DFT results

r²SCAN+rVV10 run on polar orthorhombic (Pca21) ZrO2 with Gd on 6.25% of the cation sites and compensating vacancies on 1.56% of the O sites, film orientation (001), biaxial strain +2%, one Zr30Gd2O63 SQS, switching path: uniform, polar ↔ spacer layer swap finished: mean anion shift relative to the cation sublattice = 0.482 Å, effective charge of an anion over its travel = -1.90 e
r²SCAN+rVV10 run on polar o-HfO2 with 6.25% of the cations replaced by Si, film orientation (001), biaxial strain -2%, one Hf30Si2O64 SQS, switching path: uniform, via tetragonal (remark: the tetragonal structure is distorted) finished: mean anion shift relative to the cation sublattice = 0.528 Å, effective charge of an anion over its travel = -1.98 e
r²SCAN+rVV10 run on HfO2 (polar orthorhombic, Pca2_1) co-doped with La on 3.12% and Al on 3.12% of cation sites, with charge-compensating vacancies on 1.56% of the O sublattice, zero pressure, single Hf30LaAlO63 SQS realization, uniform (no nucleation or domain walls) switching via Pbcm with through-plane O displacement past the cations finished: mean anion shift relative to the cation sublattice = 0.705 Å, effective charge of an anion over its travel = -2.03 e
r²SCAN+rVV10 run on polar Pca2₁ ZrO2 with cation-site fractions of 6.25% Al and 6.25% Ta, σ = 0, one Zr28Al2Ta2O64 SQS supercell, coherent polarization reversal with polar/spacer layer exchange finished: mean anion shift relative to the cation sublattice = 0.495 Å, effective charge of an anion over its travel = -1.97 e
r²SCAN+rVV10 run on polar Pca2₁ Hf0.5Zr0.5O2 with cation-site fractions of 12.5% Y and 12.5% Nb, unstressed, one Hf12Zr12Y4Nb4O64 SQS, uniform polarization inversion, polar → tetragonal → reversed polar finished: mean anion shift relative to the cation sublattice = 0.566 Å, effective charge of an anion over its travel = -1.98 e
r²SCAN+rVV10 run on HfO2 in the polar orthorhombic Pca2_1 phase, (001) film at 0% in-plane biaxial strain, single-domain switching, polar and nonpolar (spacer) layers trading places finished: mean anion shift relative to the cation sublattice = 0.573 Å, effective charge of an anion over its travel = -1.95 e
r²SCAN+rVV10 run on polar orthorhombic (Pca21) Hf0.5Zr0.5O2 with Sc on 6.25% of the cation sites and compensating vacancies on 1.56% of the O sites, film orientation (111), biaxial strain -3%, one Hf15Zr15Sc2O63 SQS, switching path: uniform, polar ↔ spacer layer swap finished: mean anion shift relative to the cation sublattice = 0.584 Å, effective charge of an anion over its travel = -1.97 e
r²SCAN+rVV10 run on polar Pca2₁ ZrO2 with cation-site fractions of 12.5% Sc and 12.5% Nb, unstressed, one Zr24Sc4Nb4O64 SQS, uniform polarization inversion, polar → tetragonal → reversed polar finished: mean anion shift relative to the cation sublattice = 0.569 Å, effective charge of an anion over its travel = -1.99 e
r²SCAN+rVV10 run on wurtzite ZnO with Sr on 16.7% of the cation sites, stress-free, one quasi-random Zn40Sr8O48 cell, uniform polarization reversal through the layered hexagonal structure finished: mean anion shift relative to the cation sublattice = 1.207 Å, effective charge of an anion over its travel = -2.01 e
r²SCAN+rVV10 run on polar o-Hf0.5Zr0.5O2 with 6.25% of the cations replaced by Ti, (001) film, -3% biaxial strain, Hf15Zr15Ti2O64 SQS cell, homogeneous polarization switching via Pbcm with O crossing the cation planes finished: mean anion shift relative to the cation sublattice = 0.661 Å, effective charge of an anion over its travel = -1.93 e
r²SCAN+rVV10 run on polar o-ZrO2 with 18.8% of the cations replaced by Sn, σ = 0, one Zr26Sn6O64 SQS supercell, coherent polarization reversal with polar/spacer layer exchange finished: mean anion shift relative to the cation sublattice = 0.478 Å, effective charge of an anion over its travel = -1.91 e
r²SCAN+rVV10 run on polar Pca2₁ ZrO2 with cation-site fractions of 6.25% Sc and 6.25% Nb, unstressed, one Zr28Sc2Nb2O64 SQS, uniform polarization inversion, polar → tetragonal → reversed polar finished: mean anion shift relative to the cation sublattice = 0.575 Å, effective charge of an anion over its travel = -1.98 e